## K at an Zr site in a-ZrB2, averaged over sites
r2SCAN results
remark: a learned potential made the glass
net atomic charge of K from Bader analysis: 0.58 e
VB(K): 13.8 Å³
local magnetic moment of K: 0 μB
shortest interatomic distance from K: 2.56 Å

## TiSi2 (titanium disilicide) (Fddd), vacancy-assisted K migration, on the Si sublattice, in a pair with one Si vacancy, cell setting with a < b < c
r2SCAN results
q_Bader(K) at the transition state: 0.45 e
magnetic moment of K at the transition state: 0 μB
defect relaxation volume in the saddle-point configuration: 15.4 Å³
minimum K-Ti distance at the transition state: 2.66 Å
minimum K-Si distance at the transition state: 2.80 Å